DFT results

compound & case & functional & remark & energy at the top of the minimum-energy path relative to the unreacted neutral site and isolated HF [eV] \\
\hline
O vacancy near the monoclinic-HfO₂(001)/amorphous-SiO₂ interface & 2.2 Å into the amorphous SiO2 from interface 1, total charge 0, reaction: among the atoms of Si-Si + HF, a step that breaks Hf-F, O-Si, Si-F, Si-O and Si-H and forms Si-H and Si-F & r2SCAN+rVV10 & one path at one site in one model; a more direct path may be much lower; not checked against measurements & -1.63 \\
a regular In-O bond near the interface of amorphous HfO2 on amorphous InGaZn4O7 & 0.7 Å into the amorphous InGaZn4O7 from interface 2, total charge 0, reaction: among the atoms of In-O + HF, a step that breaks Ga-F, Zn-O, Zn-O, Zn-O, O-Hf, Hf-O, Hf-O and O-H and forms Zn-F, Zn-O, Zn-O, O-Hf, O-Hf, Hf-O, Hf-O and O-H & r2SCAN+rVV10 & one path at one site in one model; a more direct path may be much lower; an end point may not be fully relaxed; may include a change elsewhere in the stack; more than one step, with one saddle converged; not checked against measurements & -0.12 \\